Calculated properties

[r²SCAN] Ag1 Ba1 Mg1(100) surface [P4/nmm], 7.0 Å thick: avg. NN distance rNN = 3.042 Å, slab thickness d between the centres of the outermost atoms = 4.752 Å, smallest interatomic separation = 2.787 Å
[HSE06+D3] Mg1 Mo1 O4 [C2/c], isolated sheet, 2L: avg. NN distance rNN = 1.825 Å, geometric thickness (center to center of the outermost atoms) = 10.65 Å, average interlayer distance d = 6.266 Å
[HSE06] Tl2HgSnTe4 [I-42m], (100) surface, 4.2 Å film: avg. NN distance rNN = 2.991 Å, slab thickness d between the centres of the outermost atoms = 2.939 Å, smallest interatomic separation = 2.771 Å
[PBEsol] Hf5Fe4Al [P4/mmm], (110) surface, 8.8 Å film: avg. NN distance rNN = 2.602 Å, slab thickness d between the centres of the outermost atoms = 6.805 Å, smallest interatomic separation = 2.468 Å
[r²SCAN] Cr1 Ti5(100) surface [Cmmm], 6.7 Å thick: avg. NN distance rNN = 2.573 Å, slab thickness d between the centres of the outermost atoms = 4.623 Å, smallest interatomic separation = 2.434 Å
[HSE06] Sc2 Te3(010) surface [Immm], 8.7 Å thick: avg. NN distance rNN = 2.853 Å, slab thickness d between the centres of the outermost atoms = 6.991 Å, smallest interatomic separation = 2.779 Å
[r²SCAN] Au1 Nb8(100) surface [I4/mmm], 9.7 Å thick: avg. NN distance rNN = 2.752 Å, slab thickness d between the centres of the outermost atoms = 8.136 Å, smallest interatomic separation = 2.638 Å
[r²SCAN] Cu1 Ni2(001) surface [C2/c], 6.1 Å thick: avg. NN distance rNN = 2.445 Å, slab thickness d between the centres of the outermost atoms = 4.149 Å, smallest interatomic separation = 2.432 Å
[HSE06] Al1 Ga4 P3 Sb2(010) surface [Cm], 6.1 Å thick: avg. NN distance rNN = 2.405 Å, slab thickness d between the centres of the outermost atoms = 4.845 Å, smallest interatomic separation = 2.313 Å
[r²SCAN] Ag1 Au5 Pd6(001) surface [P2/m], 13.7 Å thick: avg. NN distance rNN = 2.822 Å, slab thickness d between the centres of the outermost atoms = 11.63 Å, smallest interatomic separation = 2.812 Å
[r²SCAN] Ge3 Se1 Te2(11-20) surface [P3m1], 10.2 Å thick: avg. NN distance rNN = 2.610 Å, slab thickness d between the centres of the outermost atoms = 8.375 Å, smallest interatomic separation = 2.386 Å
[r²SCAN+rVV10] Ge2 O3 [R-3], isolated sheet, 1 ML: avg. NN distance rNN = 1.905 Å, geometric thickness (center to center of the outermost atoms) = 4.096 Å, a-axis length = 4.843 Å
[HSE06] Ca2 Sn1 Te3(10-10) surface [P-3m1], 11.6 Å thick: avg. NN distance rNN = 2.997 Å, slab thickness d between the centres of the outermost atoms = 10.56 Å, smallest interatomic separation = 2.881 Å
[PBEsol] Ge3 O8 Zn2, (100) slab, slab thickness of about 10 Å, indexed in the ordered cell, Zn atoms nearest the surface replaced with Cu: avg. NN distance rNN = 1.882 Å, geometric thickness (center to center of the outermost atoms) = 7.684 Å, separation between a replacement atom and the closest atom in the rest of the thin film = 1.845 Å
[HSE06] Lu2 S2 Te1(010) surface [Immm], 7.8 Å thick: avg. NN distance rNN = 2.689 Å, slab thickness d between the centres of the outermost atoms = 6.476 Å, smallest interatomic separation = 2.557 Å
[r²SCAN] Al1 V5(100) surface [Cmmm], 6.4 Å thick: avg. NN distance rNN = 2.520 Å, slab thickness d between the centres of the outermost atoms = 4.402 Å, smallest interatomic separation = 2.464 Å